DFT results

With r²SCAN, we obtain for Y3Pd (Cmcm) an electronic density of states at the Fermi level N(EF) of 0.85 per eV per atom.